Computed values

Cl-covered Si(001)-2×1, strained by +1.5% in its plane, reaction Ge (second layer) + Si (top layer) → Ge (top layer) + Si (second layer) (direct exchange between the top two layers; the two bonded atoms swap places directly, with no adatom or vacancy to help), 2.44 nm² cell
functional: RPBE//r2SCAN+rVV10
remark: not checked against measurements
E_act: 3.32 eV
backward reaction barrier: 3.04 eV

(2×1)-reconstructed Si(100) carrying one H on every dimer atom, etch step (*Si)2(*SiH)SiH + CF2(g) → (*Si)2SiH-CF2-*SiH (CF2 inserting into the Si-Si dimer bond), in-plane supercell area: 1.18 nm2
functional: rev-vdW-DF2//r2SCAN+rVV10
remark: r2SCAN+rVV10 missed its lab check on barriers
reaction barrier with respect to the adsorbed reactant: 0.38 eV
transition state energy with respect to the separated reactants: 0.24 eV
backward reaction barrier: 2.64 eV
overall barrier height, max(E_j − E_i) for state j after state i: 0.38 eV

α-quartz SiO2(10-10) with 7.6 vicinal silanols per nm², reaction O-H* + HfCl4 → O-HfCl3* + HCl (first ligand exchange), 1.31 nm² simulation cell
functional: HSE06-D3(BJ)//r2SCAN+rVV10
remark: r2SCAN+rVV10 missed its lab check on barriers; a lower path may exist
activation energy with respect to the adsorbed reactant: 0.76 eV
E_TS relative to separated reactants: -0.31 eV
E_a,rev (from adsorbed products): 0.09 eV
overall reaction barrier, maximum energy rise from any state to a subsequent state, including product desorption: 0.76 eV

amorphous HfO2 with 6.7 OH/nm², reaction O-H* + Hf(OtBu)4 → O-Hf(OtBu)3* + tBuOH (Hf(OtBu)4 = tetrakis(tert-butoxo)hafnium) at a full inhibitor layer of acetylacetone (enol) (bound by Hacac + OH* → C5H7O2* + H2O; 3.3 per nm²), 1.19 nm² periodic slab model
functional: HSE06-D3(BJ)//r2SCAN+rVV10
remark: not checked against measurements; crowded by its periodic images; from a constrained structure, not a true saddle; one patch of a glass that a learned potential made
energy barrier with respect to the adsorbed state: 4.31 eV

α-AlF3(01-12) with an added AlF3 monomer, ligand transfer F* + AlCl(CH3)2 → CH3* + AlFCl(CH3), which hands CH3 to the added Al atom (originally bonded to 5 F; already with 2 CH3 in place of as many F), in-plane supercell area: 1.92 nm2
functional: HSE06-D3(BJ)//r2SCAN+rVV10
remark: r2SCAN+rVV10 missed its lab check on barriers; a higher saddle may lie on the way
reaction barrier with respect to the adsorbed reactant: 1.77 eV
transition state energy with respect to the separated reactants: -0.44 eV

(2×1)-reconstructed Ge(100) with OH/H-capped dimers (one of each per dimer), every OH on the same side of the row, etch step (*Ge)2(*GeH)Ge(OH) + HF(g) + H2O(g) → (*Ge)2(*GeH)GeF + H2O(g) + H2O(g) (HF replacing OH, with H2O as the proton's relay), at a site where one Ge atom starts bonded to O at 1.80, Ge at 2.44, Ge at 2.45, Ge at 2.51 Å, 1.28 nm² cell
functional: rev-vdW-DF2//r2SCAN+rVV10
remark: r2SCAN+rVV10 missed its lab check on barriers
reaction barrier with respect to the adsorbed reactant: 0.45 eV
transition state energy with respect to the separated reactants: -0.90 eV
reverse activation barrier relative to the adsorbed products: 0.21 eV
overall activation energy with desorption included, taken as the largest climb from any state to a later one: 1.07 eV

bare GaN(10-10), reaction NH3(g) → NH2* + H* (dissociative adsorption; NH2 goes to the Al atom and H to the N atom) at two bonded surface atoms (bare Al and bare N), 1.32 nm² simulation cell
functional: RPBE//r2SCAN+rVV10
remark: r2SCAN+rVV10 missed its lab check on barriers
activation energy with respect to the adsorbed reactant: 0.76 eV
E_TS relative to separated reactants: -0.65 eV

Si(001)-(2×1)-H surface in which the nearest equivalent top-layer site not bonded to the reaction site holds one Sb atom, reaction H* + H* → H2(g) (recombinative desorption) at the two atoms of one dimer (Si-H and Si-H), Sb left uncapped by H, simulation cell 2.36 nm² in area
functional: RPBE//r2SCAN+rVV10
remark: r2SCAN+rVV10 missed its lab check on barriers
E_act: 2.53 eV
E_a,rev (from adsorbed products): 0.67 eV

clean (100)-oriented TiN surface, reaction [C6H4N3]* + MoCl5 → Cl* + [C6H4N3]MoCl4* at a full inhibitor layer of benzotriazole (bound by benzotriazole → C6H4N3* + ½ H2; 5.0 per nm²), 1.78 nm² periodic slab model
functional: r2SCAN+rVV10
remark: not checked against measurements; a structure isn't fully relaxed; from a constrained structure, not a true saddle; its electronic state is in doubt; the adsorbed precursor is ionized, so this holds only at about one per cell
energy barrier with respect to the adsorbed state: 6.15 eV

otherwise H-covered 4H-SiC(0001) with bilayer steps, reaction H2(g) + Cl* → H* + HCl(g) (exchange with a surface group; the two bonds swap partners) at a surface C atom at a step's edge, a neighbouring C bears H, 2.62 nm² cell
functional: rev-vdW-DF2//r2SCAN+rVV10
remark: not checked against measurements; other bonds change too
activation energy with respect to the adsorbed reactant: 2.43 eV
E_TS relative to separated reactants: 2.36 eV
E_a,rev (from adsorbed products): 3.62 eV

a-Si3N4 with 4.3 NH2/nm² and 4.3 NH/nm², reaction Mo(PhEt)2 → Mo(PhEt)* + PhEt (Mo(PhEt)2 = bis(ethylbenzene)molybdenum) at a full inhibitor layer of butanal (bound by butanal → C4H8O*; 0.9 per nm²), 1.16 nm² periodic slab model
functional: rev-vdW-DF2//r2SCAN+rVV10
remark: not checked against measurements; crowded by its periodic images; from a constrained structure, not a true saddle; its edge-sharing tetrahedra may be unusually reactive; one patch of a glass that a learned potential made; the slab has a lower form
energy barrier with respect to the adsorbed state: 1.46 eV

amorphous InGaZnO4 with 6.9 OH/nm², reaction O-H* + Si2Cl6 → O-Si(SiCl3)Cl2* + HCl (first ligand exchange; SiCl3 = trichlorosilyl), 1.16 nm² simulation cell
functional: RPBE//r2SCAN+rVV10
remark: r2SCAN+rVV10 missed its lab check on barriers; a barrierless path may exist; a more strongly bound state lies off this path; one patch of a glass that a learned potential made
activation energy with respect to the adsorbed reactant: -0.20 eV
overall reaction barrier, maximum energy rise from any state to a subsequent state, including product desorption: 0.74 eV

amorphous Al2O3 with 7.2 F per nm², reaction HfCl4 → HfCl3* + Cl*, 1.11 nm² cell
functional: HSE06-D3(BJ)//r2SCAN+rVV10
remark: r2SCAN+rVV10 missed its lab check on barriers; an unconfirmed saddle; includes a rearrangement of the surface; one patch of a glass that a learned potential made; the slab has a lower form
energy barrier with respect to the adsorbed state: 0.24 eV

borophosphosilicate glass (Si28B6P4O75, B:P:Si = 3:2:14), reaction B-O + NH3 → B-NH2 + H-O of one molecule with one B-O bond, arithmetic mean across 3 typical bonds
functional: r2SCAN on r2SCAN+rVV10 geometries
remark: barely checked against measurements; the glass is a bond-switching model; probably about 0.2 eV too low, to judge by coupled cluster on molecules; at some sites it includes the molecule's move from another atom, where it may react more easily
reaction barrier measured from the molecule's most stable state beside the bond: 1.72 eV

amorphous Ta2O5 with 4.7 OH per nm², reaction O-H* + Ru(tmm)(CO)3 → O-Ru(CO)3(tmm·H)* (Ru(tmm)(CO)3 = tricarbonyl(trimethylenemethane)ruthenium), 1.27 nm² cell
functional: r2SCAN+rVV10
remark: this method missed its lab check on barriers; a lower path may exist; one patch of a glass that a learned potential made; the slab has a lower form
energy barrier with respect to the adsorbed state: 1.22 eV
E_TS relative to the separated reactants: 0.26 eV